Simulation summary

compound; symmetry; system; functional; remark; result
a bilayer of PtSSe (S-Pt-Se from the bottom) on PtSSe (Se-Pt-S from the bottom) in AcB CaB stacking; -; sites lettered from the bottom, anions in capitals; optB86b-vdW; not checked against measurements; "valence band edge referenced to the upper vacuum level -5.163 eV; conduction-band minimum (CBM) measured from the upper-surface vacuum level -4.517 eV"
reaction Ru(cyclo[C(CHCH3)CHCHCHCH])* → Ru* + cyclo[C(CHCH3)CHCHCHCH]* on Ru/Si-terminated CsCl-type RuSi(110) precovered with 12.3 Si per nm²; -; in-plane cell area 0.97 nm²; r2SCAN+rVV10//rev-vdW-DF2; "the same calculation in rev-vdW-DF2 missed its lab check on clean surfaces' barriers; the surface itself rearranges"; "activation energy (E_a) relative to the adsorbed reactant state 1.32 eV; reverse E_a relative to isolated adsorbed products 1.49 eV; difference in gas-referenced transition-state energy between the covered and clean surfaces (covered − clean) -1.39 eV"
Si3N4 on the polar faces of Al0.25Ga0.75N; -; "Si atom (bonded to 2 N at 1.81 to 1.84 Å and 2 Si at 2.25 to 2.31 Å; 1.1 Å from the defect's centre; 3.7 Å into the amorphous Si3N4 from the interface at the N face (000-1) of Al0.25Ga0.75N) at an N vacancy (charge 0; spin moment 1 μB; 3.7 Å into the amorphous Si3N4 from the interface at the N face (000-1) of Al0.25Ga0.75N) in a stack"; PBEsol ΔSCF on HSE06 geometries; "atoms' shifts narrowly missed their lab check; one small model of the interface; the carrier is trapped on other atoms nearby; the frozen core made Si's shifts 12% too large in test molecules"; "Si 2p initial-state shift with respect to the average binding energy in the interior of the amorphous Si₃N₄ without the defect -0.56 eV; Si 2p final-state shift, referenced to the mean peak position in the interior of the pristine amorphous Si₃N₄ -0.40 eV"
amorphous indium gallium zinc oxide with an atomic ratio of In:Ga:Zn = 10:1:1; -; "O atom (bonded to 3 In; 3.63 Å from the defect) at interstitial H (charge -1; as a hydroxyl; nearest metals In at 2.4 Å, In at 2.5 Å, In at 2.7 Å, In at 2.9 Å and Ga at 3.2 Å)"; HSE06 on r2SCAN geometries; "such values missed their lab check; a learned potential made the glass; it may ionize in a larger cell; metals trap two of the electrons, and in HSE06 such forms are almost never as stable as charge +1; includes a lasting rearrangement of the glass"; ¹⁷O quadrupole coupling constant (C_Q) 3.42 MHz
α-cristobalite SiO2(101) with 4.9 single silanols per nm²; -; "reaction O-SiCl3* + H2 → O-SiHCl2* + HCl (co-reactant's ligand exchange; following O-H* + SiCl4 → O-SiCl3* + HCl; the grafted Si is bonded to one O of the surface), 1.63 nm² cell"; r2SCAN+rVV10; -; "E_HOMO − E_vac of the slab after the reaction step with any gaseous product removed -8.00 eV; slab LUMO energy relative to vacuum after the reaction step (any gaseous product removed) -1.40 eV; net change over the step in the simulation cell's out-of-plane dipole (positive outwards, initial surface to final surface, any gas-phase product removed) 0.18 e Å"
elemental silicon; -; bismuth-bismuth pair (Bi(Si)–Bi(Si)), spin-polarized, total moment 1 μB at charge state +1 and 0 μB at charge state 0; r²SCAN; "one charge is never the lowest (negative U); it has rearranged away from the named sites; the pair isn't bound at some charges; from an extrapolated curve; such values missed their lab check"; lattice relaxation energy in charge state 0, starting from the relaxed structure of charge state +1 0.14 eV
elementary step SiH₃N(CH₃)₂* → SiH₂N(CH₃)₂* + H* on the Si termination of Mo₃Si(110) at 14.8 nm⁻² F precoverage; -; in-plane cell area 1.35 nm²; RPBE//rev-vdW-DF2; "the surface itself rearranges; the layer rearranges into a lower form than its reference; an adsorbed state may be short-lived; it may split as it lands; counts from the reactant's rearranged layer; the top may be too high, as its layer is in a higher form than the reactant's; may include a further rebuilding of the surface; the saddle is mainly another motion than the bond's breaking; the reactant is unbound in this method, so this means little"; activation energy (E_a) relative to the adsorbed reactant state 1.17 eV
amorphous indium gallium zinc oxide with an atomic ratio of In:Ga:Zn = 1:4:1; -; "H that isn't a hydroxyl's at an O vacancy holding one H (charge 0; with one electron trapped on metals)"; HSE06 on r2SCAN geometries; "not checked against measurements; a learned potential made the glass; such forms are almost never the stable ones; most sites may ionize in a larger cell; some sites aren't minima in HSE06; some sites have a separate and much higher structure than the next lower charge's"; ¹H Fermi-contact hyperfine coupling, mean of the 3 sites with 1 bonded In and 1 bonded Ga 50 MHz
monoclinic ZrO2; P21/c; Al on Zr's site next to Ga on Zr's site, charge -1, spin 1/2, about C1 symmetry, nucleus: Al with 6 O at 1.88 to 2.04 Å, part of the defect, 1.94 Å from the atom with the most spin; HSE06; "this charge is never the stable one; the isotropic part lacks core polarization"; "²⁷Al isotropic hyperfine coupling constant -23.6 MHz; axial part b of the aluminum-27 hyperfine interaction (A∥ = A_iso + 2b) 1.08 MHz"
N vacancy in the interfacial region of pseudomorphic Al₀.₂₅Ga₀.₇₅N on GaN(0001); -; 6.0 Å into the Al0.25Ga0.75N from interface 1, the Ga face, (0001), of GaN against Al0.25Ga0.75N, total charge +2, reaction: H in the N vacancy → the vacancy + H on a nearby anion; HSE06; "one path at one site in one model; not checked against measurements"; "E_a (forward) 2.24 eV; reverse barrier 0.85 eV; E_FS − E_IS 1.39 eV"
hydroxylated (11̄02) surface of α-Al₂O₃, with terminal and bridging OH at 4.1 and 4.1 nm⁻² respectively; -; etch step *Al + *OH + HF(g) → *Al-F + H2O(g) (HF turning OH into H2O), simulation cell of 1.22 nm²; r2SCAN+rVV10; "not checked against measurements; a better way to the gas may need less; no saddle was found"; overall activation barrier including desorption (largest uphill energy difference from any state to a later one) 1.85 eV
amorphous oxide of In and Zn in the atomic ratio 1:2; -; "O atom (neighbours Zn at 1.93 Å (which has 3 O), Zn at 1.96 Å (4 O), Zn at 1.98 Å (4 O), In at 2.25 Å (6 O); 2.52 Å from the defect) at interstitial H (charge -1; as H on metal; nearest metals Zn at 1.9 Å, In at 1.9 Å, Zn at 1.9 Å, Zn at 3.2 Å and Zn at 3.2 Å)"; r²SCAN; "such values missed their lab check; a learned potential made the glass; usually not the lowest form at this charge; includes a lasting rearrangement of the glass"; "¹⁷O quadrupole coupling constant (C_Q) -1.51 MHz; EFG asymmetry parameter η 0.29"